Computed values

1. Bi₂GeSe₂Te₂, 2D form: HSE06@PBE (remark: doubtful) ionization potential 6.24 eV
2. SnSe, sheet: DFT-r2SCAN ionization potential 4.68 eV
3. HfO₄Zr, 2D form, +2% in-plane uniaxial strain perpendicular to the shortest lattice vector: DFT-PBEsol ionization potential 7.81 eV
4. WPCl, sheet, +1% biaxial strain in its plane: HSE06@PBE (remark: doubtful) ionization potential 6.59 eV
5. Br₄CdPb, 2D form, in-plane ε_xx = ε_yy = +1%: DFT-PBE ionization potential 6.83 eV
6. SZn, 2D form: DFT-HSE06 ionization potential 6.76 eV
7. HfS₃, 2D form, cell parameters taken from TiS₃: DFT-r2SCAN ionization potential 5.58 eV
8. SnCdSSe, sheet, -0.8% biaxial strain in its plane: DFT-HSE06 (remark: doubtful) ionization potential 4.23 eV
9. HfPtS₂Se₂, 2D form: DFT-PBEsol (remark: doubtful) ionization potential 5.69 eV
10. Bi₂Se₂Te, 2D form, in-plane ε_xx = ε_yy = -0.75%: PBE+D3(BJ) ionization potential 5.85 eV
11. MoO₃, 2D form: PBE+SOC ionization potential 8.15 eV
12. PbBi2Te4, sheet: DFT-r2SCAN ionization potential 5.66 eV
13. GaSSeTl, 2D form: DFT-PBE (remark: doubtful) ionization potential 5.34 eV
14. AlCuI₄, 2D form, in-plane ε_xx = ε_yy = -0.5%: PBE+D3(BJ) ionization potential 4.69 eV
15. Mo₂S₄SeTeW, 2D form, in-plane ε_xx = ε_yy = +1.5%: LAK (remark: doubtful) ionization potential 5.35 eV
16. Sb₂SeTe₂, 2D form: PBE0@PBE ionization potential 5.31 eV